{"compound": "SnBiSbTe₄", "space_group": "R3m", "method": "rVV10", "remark": "doubtful: the gap is so narrow that the bands may be inverted", "hole effective mass mh* harmonically averaged over directions [m_0]": 0.077}
{"compound": "ordered Hf₀.₅Zr₀.₅Se₂", "space_group": "P2₁/m", "system": "atomically thin sheet, 1 layer", "method": "DFT (LDA)", "calculated E_gap [eV]": 0.32}
{"compound": "Cd₂Hg₂SeTe₃", "space_group": "P3m1", "system": "(11-20)-oriented surface, 9.1 Å film", "method": "AM05", "conduction band minimum below the vacuum level [eV]": 3.96}
{"compound": "ordered Mg₀.₈Zn₀.₂O", "space_group": "C2/m", "system": "(110)-oriented surface, 5.6 Å film", "method": "MACE-MPA-0 (machine-learned potential)", "surface formation energy [J/m2]": 2.11}